| Crystal | Method | Electrical resistivity at 300 K [μΩ cm] |
|---|---|---|
| B2 OsZr | r2SCAN | 4 |